First-principles data

Q: What does HSE06 give for Cr replacing Si in alpha-quartz SiO$_{2}$ (P3$_{2}$21, trigonal) (charge 0, spin 1, about C2 symmetry, nucleus: O with 1 Si at 1.62 Å and 1 Cr at 1.74 Å, 1.74 Å from the atom with the most spin, mean of 2 alike, the lower in isotropic coupling's size of 2 such)?
A: The ¹⁷O HFC principal value A$_{ii}$ (lowest in magnitude) is -0.25 MHz, the ¹⁷O HFC principal value A$_{ii}$ (second largest in magnitude) is -3.52 MHz, the largest-magnitude principal value of the ¹⁷O hyperfine tensor is 8.42 MHz and the core correction A$_{1c}$ to the ¹⁷O Fermi-contact hyperfine coupling is 2.47 MHz.

Task: estimate the HSE06 result for La replacing Hf in monoclinic HfO$_{2}$ (P2$_{1}$/c, monoclinic) (charge +1, spin 1, about C1 symmetry, nucleus: O with 2 Hf at 2.04 to 2.22 Å, 1 O at 2.29 Å and 1 La at 2.34 Å, with the most spin, mean of 2 alike) (remark: a lower, rearranged state exists).
Answer: ¹⁷O HFC principal value A$_{ii}$ (lowest in magnitude) 10.1 MHz, ¹⁷O HFC principal value A$_{ii}$ (second largest in magnitude) 10.6 MHz, largest-magnitude principal value of the ¹⁷O hyperfine tensor -111 MHz and core correction A$_{1c}$ to the ¹⁷O Fermi-contact hyperfine coupling 34.7 MHz